Computed values

Task: estimate the r2SCAN result for monoclinic P21/c Hf0.5Zr0.5O2 with 18.8% cation-site Lu doping and 4.69% of O sites vacant for charge compensation (stress-free, one quasi-random Hf13Zr13Lu6O61 cell) (remark: not checked against measurements; the polar phase is strongly distorted; the monoclinic phase is strongly distorted).
Answer: E − E_Pca2_1 -33.1 meV per formula unit

Q: What does LDA give for antipolar o-Hf0.5Zr0.5O2 (Pbca) with 6.25% of cation sites occupied by Ca and 6.25% by W (stress-free, one quasi-random Hf14Zr14Ca2W2O64 cell) (remark: not checked against measurements)?
A: The E − E_Pca2_1 is -14.7 meV per formula unit.

Q: What does LDA give for tetragonal (P42/nmc) HfO2 with Al on 12.5% of the cation sites and compensating vacancies on 3.12% of the O sites, with the dopants filling adjacent cation planes in turn, normal to the polar phase's a axis (stress-free, Hf28Al4O62 cell) (remark: the same calculation in r2SCAN+rVV10 missed its lab check; the tetragonal cell is distorted, and is tetragonal only on average)?
A: The E − E_Pca2_1 is -0.8 meV per formula unit.

Task: estimate the LDA result for Hf0.5Zr0.5O2 in the tetragonal P42/nmc structure with Mg replacing 3.12% of the cations, charge-balanced by vacancies on 1.56% of the O sites (stress-free, one quasi-random Zr16Hf15MgO63 cell) (remark: the same calculation in r2SCAN+rVV10 missed its lab check).
Answer: E − E_Pca2_1 22.6 meV per formula unit

Task: estimate the r2SCAN+rVV10 result for orthorhombic antipolar ZrO2 (space group No. 61, Pbca) containing beryllium on 9.38% of its cation sites and charge-balancing oxygen vacancies on 4.69% of its O sites (stress-free, one quasi-random Zr29Be3O61 cell) (remark: not checked against measurements; a more distorted form of the stress-free polar phase is lower).
Answer: E − E_Pca2_1 -27.5 meV per formula unit

Task: estimate the HSE06 on r2SCAN+rVV10 geometries result for antipolar orthorhombic (Pbca) ZrO2 with La on 3.12% of the cation sites and Nb on 3.12% of the cation sites (stress-free, one quasi-random Zr30LaNbO64 cell) (remark: not checked against measurements).
Answer: E − E_Pca2_1 -6.8 meV per formula unit

Q: What does LDA give for antipolar orthorhombic (Pbca) Hf0.5Zr0.5O2 with Gd on 6.25% of the cation sites, Ti on 3.12% of the cation sites and compensating vacancies on 1.56% of the O sites (stress-free, one quasi-random Zr15Hf14Gd2TiO63 cell) (remark: not checked against measurements)?
A: The E − E_Pca2_1 is -7.0 meV per formula unit.

Task: estimate the HSE06 on r2SCAN+rVV10 geometries result for monoclinic P21/c ZrO2 with 6.25% cation-site Fe doping and 1.56% of O sites vacant for charge compensation (stress-free, one quasi-random Zr30Fe2O63 cell) (remark: not checked against measurements).
Answer: E − E_Pca2_1 -65.8 meV per formula unit

Task: estimate the HSE06 on r2SCAN+rVV10 geometries result for Hf0.5Zr0.5O2:Al,Si (P21/c monoclinic), Al on 12.5% and Si on 6.25% of cation sites, compensating vacancies on 3.12% of O sites (stress-free, one quasi-random Hf13Zr13Al4Si2O62 cell) (remark: not checked against measurements; the polar phase is strongly distorted).
Answer: E − E_Pca2_1 -112.9 meV per formula unit

Task: estimate the HSE06 on r2SCAN+rVV10 geometries result for antipolar orthorhombic (Pbca) HfO2 with Zr on 25% of the cation sites, with the dopants filling adjacent cation planes in turn, normal to the polar phase's c axis (stress-free, Hf24Zr8O64 cell) (remark: not checked against measurements).
Answer: E − E_Pca2_1 -11.9 meV per formula unit

Q: What does LDA give for tetragonal (P42/nmc) HfO2 with Al on 12.5% of the cation sites, Ce on 6.25% of the cation sites and compensating vacancies on 3.12% of the O sites (stress-free, one quasi-random Hf26Al4Ce2O62 cell) (remark: the same calculation in r2SCAN+rVV10 missed its lab check; the tetragonal cell is distorted, and is tetragonal only on average)?
A: The E − E_Pca2_1 is -41.6 meV per formula unit.

Q: What does r2SCAN give for antipolar orthorhombic (Pbca) Hf0.5Zr0.5O2 with Ce on 12.5% of the cation sites (stress-free, one quasi-random Hf14Zr14Ce4O64 cell) (remark: not checked against measurements)?
A: The E − E_Pca2_1 is -3.2 meV per formula unit.